A Zn atom (neighbours O at 1.81, 1.83 and 2.02 Å; nearest metal Ga at 3.02 Å; 2.45 Å from the defect) at an O vacancy (charge +1; the missing O was bonded to 1 Ga and 3 Zn; nearest metals Ga at 1.8 Å, Zn at 2.5 Å, Zn at 2.5 Å, Zn at 2.7 Å and Zn at 3.7 Å) in low-density amorphous InGaZnO4 (5.24 g/cm³) was studied in HSE06 on r2SCAN geometries (remark: not checked against measurements; a learned potential made the glass; the isotropic part lacks core polarization; this form is never the stable one in HSE06), where its ⁶⁷Zn Fermi contact coupling constant equals -3.0 MHz, its smallest-magnitude principal component of the zinc-67 hyperfine interaction equals 0.4 MHz, its ⁶⁷Zn hyperfine tensor eigenvalue of second-largest magnitude equals -3.5 MHz and its ⁶⁷Zn hyperfine principal value (largest in magnitude) equals -6.0 MHz. RuO4 adsorbed on a full inhibitor layer of methanesulfonic acid (bound by MeSO3H + OH* → CH3SO3* + H2O; 3.4 per nm²), less one molecule per cell, on amorphous SiO2 with 4.1 OH/nm² (surface cell area 1.45 nm², p = 10 Pa) was studied in transition-state theory on HSE06-D3(BJ)//r2SCAN+rVV10 (remark: not checked against measurements; one patch of a glass that a learned potential made; the slab has a lower form; with estimated vibrations), where its log10 of the equilibrium fractional coverage of the molecular (non-dissociated) precursor state at 250 °C, ignoring its reactions equals -6.1. the Langmuir–Hinshelwood step NH3* + Cl* → NH2* + HCl* on the (110) surface of Mo precovered with 5.3 Cl per nm² (surface cell area 1.12 nm²) was studied in rev-vdW-DF2 (remark: this method missed its lab check on clean surfaces' barriers; the layer rearranges into a higher form than its reference, and a lower one may exist; a lower minimum lies just before the saddle), where its transition-state energy relative to the separately adsorbed reactants equals 1.57 eV. The reaction [C5H14NSi]* + RuCpEt(CO)2 → Et* + [C5H14NSi]Ru(C5H5)(CO)2* (RuCpEt(CO)2 = dicarbonyl(cyclopentadienyl)(ethyl)ruthenium) at a full inhibitor layer of (dimethylamino)trimethylsilane (bound by SiMe3(NMe2) → SiC5H14N* + ½ H2; 1.9 per nm²) on bare (0001) face of ruthenium (surface cell area 1.57 nm², p = 10 Pa) was studied in transition-state theory on rev-vdW-DF2//r2SCAN+rVV10 (remark: not checked against measurements; from a constrained structure, not a true saddle; the final products' energy is unknown; with estimated vibrations), where its log10(r_net / s⁻¹) per site at 150 °C, competing reactions neglected equals -37.3, its log10(r_net / s⁻¹) per site at 250 °C, competing reactions neglected equals -30.8 and its log10(r_net / s⁻¹) per site at 350 °C, competing reactions neglected equals -26.3. Co_Cd at the (111) CTB in cadmium(II) telluride (space group F-43m) (rotation-type twin, total supercell charge 0) was studied in r²SCAN (remark: not checked against measurements), where its segregation energy at the site closest to the fault plane (negative = bound) equals 0.019 eV, its segregation energy at the lowest-energy site near the fault (negative = bound) equals 0.001 eV and its Δγ per 1% of sites (dilute random solution estimate) equals 0.1 mJ/m². Within PBE0-D3(BJ)//ωB97X-D3(BJ), gaseous ZrCp2Cl (name: chlorobis(cyclopentadienyl)zirconium) (remark: not checked against measurements) is found to have a vertical IE of 6.10 eV, an ionization energy (adiabatic) of 6.09 eV and a VEA of 0.24 eV. Within rev-vdW-DF2, the ligand detachment step on Al3Ti(110) with Al termination (Ti(CH3C(CH2)CH3)Cl3* → TiCl3* + CH3C(CH2)CH3*) (remark: this method missed its lab check; the barrier may be far too high, as the path may not begin at the reactant's lowest pose) is found to have a forward barrier Ea,fwd, referenced to the adsorbed reactant of 0.59 eV. acetic acid adsorbed on fluorinated bixbyite Y2O3(111), with 3.1 bridging F per nm² (0.52 intact molecules per nm²) was studied in rev-vdW-DF2//r2SCAN+rVV10 (remark: not checked against measurements; at best metastable, as a reacted form is lower in r2SCAN+rVV10), where its electronic adsorption energy ΔE_ads, exothermic negative equals -1.29 eV. Within B2GP-PLYP-D3(BJ)//ωB97X-D3(BJ), the electron-induced heterolytic cleavage NbOF3 → NbOF2⁺ + F⁻ in the gas phase (remark: not checked against measurements) is found to have a thermodynamic threshold (T = 0 K) of 11.61 eV. elemental silicon (space group Fd-3m) (fully relaxed (001)[100] shear deformation) was studied in r²SCAN, where its shear force per unit deformed area at 1.4% shear strain equals 1.15 GPa, its shear force per unit deformed area at 3.5% shear strain equals 2.88 GPa, its shear force per unit deformed area at 7% shear strain equals 5.74 GPa, its shear force per unit deformed area at 10.5% shear strain equals 8.35 GPa, its shear force per unit deformed area at 14% shear strain equals 10.5 GPa and its shear force per unit deformed area at 17.5% shear strain equals 12.4 GPa. Within RPBE//r2SCAN+rVV10, the etch step (*C)3Si(OH) + HF(g) + H2O(g) → (*C)3SiF + H2O(g) + H2O(g) (HF replacing OH, with H2O as the proton's relay) on 4H-SiC(0001) with one OH bonded to every surface silicon atom (0.98 nm² surface cell) (remark: r2SCAN+rVV10 missed its lab check on barriers; on the hexagonally stacked one of this polytype's two terraces) is found to have an E(TS) − E(adsorbed reactants) of 2.26 eV, an energy of the transition state with respect to the infinitely separated reactants of 1.88 eV and an E(TS) − E(adsorbed products) of 2.53 eV. the S(OH) + OH dissociation channel of the isolated S(OH)2 molecule was studied in CCSD(T)//ωB97X-D3(BJ) (remark: not checked against measurements), where its bond cleavage energy at 0 K equals 3.12 eV.